{"compound": "SnSi7", "space_group": "Amm2", "method": "PBEsol0", "calculated energy band gap [eV]": 1.48}
{"compound": "cubic LaSnAlTiO6", "space_group": "F-43m", "system": "+2% strain along [111], no Poisson relaxation", "method": "MACE-MPA-0+D3(BJ) (machine-learned potential)", "strain energy E_s [meV per atom]": -3.016, "uniaxial tensile stress (negative in compression) [GPa]": 2.343}
{"compound": "GeSi2", "space_group": "C2/m", "method": "SevenNet-l3i5 (machine-learned potential)", "mean atomic volume [Å³ per atom]": 21.4}
{"compound": "hexagonal BaMnS3", "space_group": "P63/mmc", "system": "FM state", "method": "DFT-r2SCAN", "maximum local spin moment [Bohr magnetons]": 3.194}
{"compound": "monoclinic Cd4S3Se", "space_group": "Pm", "method": "PBE0@PBE", "calculated minimum vertical band gap [eV]": 2.625}
{"compound": "TiSi3O8", "space_group": "P-4m2", "system": "Pmm2 order", "method": "r2SCAN+D3(BJ)-ATM", "mean atomic volume [Å³ per atom]": 18.5}
{"compound": "trigonal Sb2STe2", "space_group": "P3m1", "system": "(0001)-plane biaxial strain: -1.2%", "method": "PBE+D3(BJ)", "calculated energy band gap [eV]": 0.00}
{"compound": "trigonal Al2AsBi", "space_group": "P3m1", "method": "PET-OMat-S (machine-learned potential)", "shear modulus (VRH average) [GPa]": 24.18, "modulus of elasticity (Hill average) [GPa]": 62.06, "elastic stiffness c11 [GPa]": 81.19, "elastic stiffness c12 [GPa]": 32.08, "elastic stiffness c13 [GPa]": 27.36, "elastic stiffness c33 [GPa]": 93.92}
{"compound": "Zr3O", "space_group": "R-3c", "method": "DFT (LDA)", "remark": "doubtful: it includes the strain energy of another functional's geometry", "ΔE_f [eV per atom]": -1.64}
{"compound": "tetragonal Fe3Co2Ni7", "space_group": "P-4m2", "system": "(001)-plane biaxial strain: +2.4%", "method": "SevenNet-0 (machine-learned potential)", "strain energy E_s [meV per atom]": 5.596, "mean in-plane stress (negative in compression) [GPa]": 3.240}
{"compound": "LaYO3", "space_group": "P3m1", "method": "DFT-PBE", "calculated minimum vertical band gap [eV]": 4.454}
{"compound": "cubic Rb2LiGdCl6", "space_group": "Fm-3m", "method": "PBE+U", "cell length a [Å]": 10.53}
{"compound": "monoclinic BaCaZr2O6", "space_group": "Pm", "method": "DFT (LDA)", "mean bond length between the Zr site and its 6 nearest neighbours [Å]": 2.075}
{"compound": "TiS2", "space_group": "P-3m1", "system": "-2.4% uniaxial strain along [1-100]", "method": "PBE+D3(BJ)", "density of states N(E) averaged over approximately E_F ± 0.2 eV [states/eV per atom]": 0.192, "⟨v_F⟩ [10⁵ m/s]": 3.631, "strain energy E_s [meV per atom]": 4.611, "uniaxial tensile stress (negative in compression) [GPa]": -3.468}
{"compound": "SiGeO4", "space_group": "I41md", "system": "+1% uniaxial strain along [001]", "method": "PET-MAD-S 1.6 (machine-learned potential)", "mean atomic volume [Å³ per atom]": 8.6}
{"compound": "O2-LiCoO2", "space_group": "P63mc", "system": "-2.25% biaxial strain in the (0001) plane", "method": "DFT-PBEsol", "cell length a [Å]": 2.738, "lattice parameter c [Å]": 9.500, "density [g/cm³]": 5.269, "mean nearest-neighbour distance [Å]": 1.927, "shortest Co–neighbor distance in the first coordination shell [Å]": 1.891, "first-shell Co bond distance (max.) [Å]": 1.892, "experiment": "unstrained LiCoO2 (O2, P63mc): a = 2.806, c = 9.52 Å; unstrained LiCoO2 (α-NaFeO2 type, R-3m): density = 5.1 g/cm³ (theoretical (X-ray) density)"}
{"compound": "monoclinic La2GeSiO7", "space_group": "Cm", "method": "DFT-PBE", "mean atomic volume [Å³ per atom]": 15.6}
{"compound": "orthorhombic Ta2NbSi6", "space_group": "C222", "system": "(100)-plane biaxial strain: +1.6%", "method": "optB86b-vdW", "density of states N(E) averaged over approximately E_F ± 0.2 eV [states/eV per atom]": 0.395}
{"compound": "monoclinic Sc3AlN4", "space_group": "C2/m", "system": "+6.75% shear deformation between [100] and [010]", "method": "DFT-r2SCAN", "remark": "without LO-TO splitting", "highest phonon wavenumber at q = 0 (without LO–TO splitting) [cm-1]": 706}
{"compound": "tetragonal lithium calcium germanate", "space_group": "I-42m", "system": "(001)-plane biaxial strain: -1.5%", "method": "r2SCAN+rVV10", "average electron effective mass [m0]": 0.49}
{"compound": "hexagonal Ti6AlSiC4", "space_group": "P-6m2", "method": "optB88-vdW", "mean atomic volume [Å³ per atom]": 12.5}
{"compound": "hexagonal SrNi2Ag3", "space_group": "P6/mmm", "method": "DFT (LDA)", "remark": "doubtful: it includes the strain energy of another functional's geometry", "ΔE_f [eV per atom]": 0.08}
{"compound": "rhombohedral bismuth nickelate", "space_group": "R3c", "system": "(0001)-plane biaxial strain: +0.8%", "method": "MACE-MPA-0 (machine-learned potential)", "remark": "doubtful: it relaxed to a cell whose proportions differ from the given one's by over 8%", "strain energy E_s [meV per atom]": 1.324, "mean in-plane stress (negative in compression) [GPa]": 2.096}
{"compound": "orthorhombic Cs2PbS3", "space_group": "Cmcm", "method": "DFT-PBEsol", "average electron effective mass [m0]": 0.83}